Formula	Space group	Functional	Cell volume per atom [Å3/atom]
rhombohedral AgCSc2	#166	r2SCAN	17.2
monoclinic HfLi2Se3	#12	r2SCAN	20.5